Au₃Te₆Br₂Cl (P1, triclinic) was studied in MACE-MPA-0 (machine-learned potential) (remark: doubtful: it includes the strain energy of another functional's geometry), where its formation energy referenced to the Cm phases of AuTe₂Cl and AuTe₂Br equals 0.342 meV per atom.